First-principles data

Within HSE06 on r²SCAN geometries, an In atom (bonded to 6 O; 3.66 Å from the defect) at interstitial H (charge -1; as H on metal; nearest metals Zn at 1.7 Å, Zn at 1.7 Å, Zn at 2.9 Å, In at 2.9 Å and Zn at 3.1 Å) in amorphous oxide of In and Zn in the atomic ratio 1:3 (remark: such values missed their lab check, which had only other elements; a learned potential made the glass; usually not the lowest form at this charge) is found to have a nuclear quadrupole interaction constant C_Q(¹¹⁵In) of 113 MHz.

Within LAK on r²SCAN geometries, an In atom (bonded to 6 O at 2.07 to 2.43 Å) in amorphous oxide of In and Ga in the atomic ratio 3:1 (defect-free, quenched sample 2) (remark: such values missed their lab check, which had only other elements; a learned potential made the glass; the sign means little, as η is near 1) is found to have a nuclear quadrupole interaction constant C_Q(¹¹⁵In) of -177 MHz.

Within HSE06 on r²SCAN geometries, an In atom (bonded to 4 O; 2.56 Å from the defect) at interstitial H (charge -1; as a hydroxyl; nearest metals Zn at 2.3 Å, In at 2.6 Å, In at 2.7 Å, In at 2.8 Å and Ga at 2.9 Å) in InGaZnO4 in a low-density amorphous state at 4.75 g/cm³ (remark: such values missed their lab check, which had only other elements; a learned potential made the glass; metals trap two of the electrons, and in HSE06 such forms are almost never as stable as charge +1; includes a lasting rearrangement of the glass; the sign means little, as η is near 1) is found to have a nuclear quadrupole interaction constant C_Q(¹¹⁵In) of -328 MHz.

Within HSE06 on r²SCAN geometries, an In atom (bonded to 4 O and 1 H; to 5 O without the defect; 2.23 Å from the defect) at an O vacancy holding one H (charge +1; as H on metal; the missing O was bonded to 3 In and 1 Ga; nearest metals In at 2.1 Å, Ga at 2.2 Å, In at 2.3 Å, In at 2.7 Å and Zn at 3.0 Å) in amorphous 4:1:1 indium-gallium-zinc oxide (remark: such values missed their lab check, which had only other elements; a learned potential made the glass) is found to have a nuclear quadrupole interaction constant C_Q(¹¹⁵In) of 304 MHz.

Within HSE06 on r²SCAN geometries, an In atom (bonded to 5 O; 3.96 Å from the defect) at an O vacancy (charge 0; the missing O was bonded to 1 In, 1 Ga and 1 Zn; nearest metals Ga at 1.6 Å, Zn at 1.7 Å, In at 2.3 Å, In at 3.0 Å and Zn at 3.1 Å) in amorphous 4:2:3 indium-gallium-zinc oxide (remark: such values missed their lab check, which had only other elements; a learned potential made the glass) is found to have a nuclear quadrupole interaction constant C_Q(¹¹⁵In) of -243 MHz.

An In atom (bonded to 6 O; 2.84 Å from the defect) at interstitial H (charge -1; as H on metal; nearest metals In at 1.9 Å, In at 2.0 Å, In at 2.8 Å, In at 2.8 Å and In at 3.1 Å) in amorphous-phase In2O3 was studied in HSE06 on r²SCAN geometries (remark: such values missed their lab check, which had only other elements; a learned potential made the glass; usually not the lowest form at this charge; includes a lasting rearrangement of the glass), where its nuclear quadrupole interaction constant C_Q(¹¹⁵In) equals 322 MHz.

Within LAK on r²SCAN geometries, an In atom (bonded to 5 O; 2.76 Å from the defect) at an O vacancy holding one H (charge -1; as H on metal; the missing O was bonded to 3 In and 1 Zn; nearest metals Zn at 1.7 Å, In at 2.1 Å, In at 2.4 Å, In at 2.5 Å and In at 3.5 Å) in amorphous 3:1:2 indium-gallium-zinc oxide (remark: such values missed their lab check, which had only other elements; a learned potential made the glass; it may ionize in a larger cell; metals trap two of the electrons, and in HSE06 such forms are almost never as stable as charge +1) is found to have a nuclear quadrupole interaction constant C_Q(¹¹⁵In) of -234 MHz.

Within HSE06 on r²SCAN geometries, an In atom (bonded to 6 O; 2.76 Å from the defect) at interstitial H (charge +1; as a hydroxyl; nearest metals Ga at 2.3 Å, Ga at 2.3 Å, Zn at 2.7 Å, In at 2.8 Å and Zn at 3.0 Å) in amorphous 2:1:2 indium-gallium-zinc oxide (remark: such values missed their lab check, which had only other elements; a learned potential made the glass) is found to have a nuclear quadrupole interaction constant C_Q(¹¹⁵In) of -84 MHz.

Within LAK on r²SCAN geometries, an In atom (bonded to 5 O; to 4 O without the defect; 3.57 Å from the defect) at an O vacancy (charge +2; the missing O was bonded to 3 In; nearest metals In at 2.2 Å, In at 2.2 Å, In at 2.8 Å, In at 3.3 Å and In at 3.6 Å) in amorphous oxide of In and Zn in the atomic ratio 2:1 (remark: such values missed their lab check, which had only other elements; a learned potential made the glass; includes a lasting rearrangement of the glass) is found to have a nuclear quadrupole interaction constant C_Q(¹¹⁵In) of -216 MHz.

An In atom (with a share of the trapped electrons; neighbours O at 2.16, 2.34, 2.40 and 2.64 Å; nearest metal Ga at 2.94 Å; 2.52 Å from the defect) at an O vacancy holding one H (charge -1; as H on metal; the missing O was bonded to 1 In and 2 Ga; nearest metals Ga at 1.9 Å, In at 2.5 Å, Ga at 2.7 Å, In at 3.0 Å and In at 3.6 Å) in amorphous In-Ga-Zn oxide (In:Ga:Zn = 1:2:1) was studied in DFT-r2SCAN (remark: such values missed their lab check, which had only other elements; a learned potential made the glass; metals trap two of the electrons, and in HSE06 such forms are almost never as stable as charge +1; includes a lasting rearrangement of the glass), where its nuclear quadrupole interaction constant C_Q(¹¹⁵In) equals -386 MHz and its electric field gradient asymmetry parameter equals 0.54.

Within DFT-r2SCAN, an In atom (bonded to 5 O; to 6 O without the defect; 2.74 Å from the defect) at an O vacancy (charge 0; the missing O was bonded to 1 In, 2 Ga and 1 Zn; nearest metals Ga at 1.7 Å, Ga at 1.7 Å, Zn at 1.8 Å, In at 2.7 Å and Ga at 3.2 Å) in amorphous 1:3:6 indium-gallium-zinc oxide (remark: such values missed their lab check, which had only other elements; a learned potential made the glass) is found to have a nuclear quadrupole interaction constant C_Q(¹¹⁵In) of 275 MHz and an electric field gradient asymmetry parameter of 0.66.

An In atom (bonded to 6 O; 3.07 Å from the defect) at interstitial H (charge +1; as a hydroxyl; nearest metals In at 2.6 Å, In at 2.6 Å, In at 3.0 Å, In at 3.1 Å and In at 3.2 Å) in amorphous 10:1:1 indium-gallium-zinc oxide was studied in HSE06 on r²SCAN geometries (remark: such values missed their lab check, which had only other elements; a learned potential made the glass; includes a lasting rearrangement of the glass), where its nuclear quadrupole interaction constant C_Q(¹¹⁵In) equals 160 MHz.

An In atom (bonded to 5 O and 1 H; to 5 O without the defect; 2.13 Å from the defect) at an O vacancy holding two H (charge 0; as two H on metals; the missing O was bonded to 1 In and 2 Ga; nearest metals Ga at 1.9 Å, Ga at 2.0 Å, In at 2.2 Å, In at 3.2 Å and Ga at 3.2 Å) in amorphous In-Ga oxide (In:Ga = 1:1) was studied in DFT-r2SCAN (remark: such values missed their lab check, which had only other elements; a learned potential made the glass), where its nuclear quadrupole interaction constant C_Q(¹¹⁵In) equals -154 MHz and its electric field gradient asymmetry parameter equals 0.44.